DFT results

With WC, we obtain for the (100) surface of NiCu2Al in I-4m2 (9.1 Å film) (remark: doubtful: it includes the strain energy of another functional's geometry) a surface energy per unit area of 1.92 J m-2.
Calculations on HfTi2B4 in Immm with r2SCAN+SOC yield a DOS within ~0.4 eV of EF of 0.332 states/eV per atom.
Calculations on Ba2SrWO6 (010) in C2/m (9.0 Å thick film) with r2SCAN+D3(BJ)-ATM yield an IP of 5.31 eV.
With SevenNet-0 (machine-learned potential), we obtain for an In-for-Sn substitution in Zn2SnGeAs4 in I-4 (substitution level 1/5) a substitutional energy of 0.04 eV.